Simulation summary

YScC (space group P2/m, No. 10) / PET-OMat-S (machine-learned potential) / compression modulus 64 GPa
ScAgZnAl (space group F-43m, No. 216) / MACE-MPA-0 (machine-learned potential) / compression modulus 84 GPa
CdHg3Sb4As4 (space group R3m, No. 160) / PET-OMat-S (machine-learned potential) (remark: doubtful: it relaxed to a cell whose proportions differ from the given one's by over 8%) / compression modulus 17 GPa
NaFeSe3 (space group R-3, No. 148) / PBEsol / compression modulus 37 GPa
Ta6PtAg (space group Pm-3, No. 200) / PBEsol / compression modulus 222 GPa
MgCuTeF (space group P4/nmm) / PET-MAD-S 1.6 (machine-learned potential) / compression modulus 71 GPa
yttrium indium oxide (space group Cm, No. 8) / PBEsol / compression modulus 143 GPa
Ti3FeIrGa3 (space group P-6, No. 174) / HSE06 / compression modulus 161 GPa
BaSrMg3O5 (space group Imm2, No. 44) / rigid-ion Morse (force field) / compression modulus 97 GPa
AuIn2 (space group Fm-3m) / r²SCAN / compression modulus 67 GPa
MgTaIrZn (space group F-43m, No. 216) / PBEsol / compression modulus 178 GPa
LuInTe2 (space group R3m) / PET-OMAD-S (machine-learned potential) / compression modulus 29 GPa